Computed values

magnesium thioaluminate in Pc, #7
functional: G0W0 from r²SCAN, before the exciton
theoretical fundamental gap from G0W0 without electron–hole interaction: 5.80 eV